DFT results

According to BEEF-vdW on rev-vdW-DF2 geometries, an ordered monolayer of the thiol C6H5F9S (R-SH → RS* + ½ H2, R = 1H,1H,2H,2H-perfluorohexyl) on bare Ru(0001) (remark: this kind of calculation missed its lab check) has an optimal packing density among 2.27, 2.65 and 3.17 (lowest energy per molecule) of 2.65 molecules/nm².

At the RPBE on rescaled r2SCAN geometries level, NbSi2 (niobium disilicide) in P6_222 (remark: not checked against measurements) shows a bulk ballistic G/A along [11-2-3] (T = 300 K) of 0.367 ×10¹⁵ S/m².